Crystal  Space group  Case  Theory  Result
hexagonal SnMn3  P63/mmc  Lu at the Mn position, 1 in every 18 substituted  DFT (PBEsol)  unit cell dimension a 5.464 angstrom; length of lattice vector c 4.308 angstrom; mean dopant-site bond length (CN = 12) 2.782 angstrom; volumetric strain based on volume per atom 4.427 %
rhombohedral Bi2Sr3Se6  R-3m  Sn at the Bi position, 1 in every 6 substituted  r2SCAN+D3(BJ)  unit cell dimension a 4.288 angstrom; length of lattice vector c 61.32 angstrom; mean dopant-site bond length (CN = 6) 2.959 angstrom; volumetric strain based on volume per atom -0.517 %
orthorhombic Cd2GeAs4  Pnma  Tl at the Ge position, 1 in every 4 substituted  r2SCAN meta-GGA  unit cell dimension a 7.285 angstrom; cell length b 7.580 angstrom; length of lattice vector c 12.80 angstrom; mean dopant-site bond length (CN = 4) 2.677 angstrom; volumetric strain based on volume per atom 1.802 %
trigonal Cu7PdPt4  P-3m1  Mn at the Cu position (site 1 of 4), doped with 14.3% manganese  r2SCAN meta-GGA  unit cell dimension a 2.722 angstrom; length of lattice vector c 25.28 angstrom; mean dopant-site bond length (CN = 12) 2.705 angstrom; volumetric strain based on volume per atom 1.873 %
rhombohedral Ir3Sc4  R-3m  Nb at the Sc position (7-fold site), 1 in every 16 substituted  r2SCAN meta-GGA  unit cell dimension a 4.511 angstrom; length of lattice vector c 22.11 angstrom; mean dopant-site bond length (CN = 7) 2.693 angstrom; volumetric strain based on volume per atom -0.235 %
triclinic VW3S7Te  P1  Sb at the W position (next to 6 S), 1 in every 6 substituted  r2SCAN+D3(BJ)  unit cell dimension a 3.293 angstrom; cell length b 5.659 angstrom; length of lattice vector c 12.90 angstrom; mean dopant-site bond length (CN = 6) 2.555 angstrom; volumetric strain based on volume per atom 4.175 %
orthorhombic CoIr3  Pmmm  -  DFT (PBEsol)  unit cell dimension a 2.677 angstrom; cell length b 3.720 angstrom; length of lattice vector c 5.303 angstrom
monoclinic Ge2Si9C  Cm  -  r2SCAN meta-GGA  unit cell dimension a 6.491 angstrom; cell length b 11.24 angstrom; length of lattice vector c 6.491 angstrom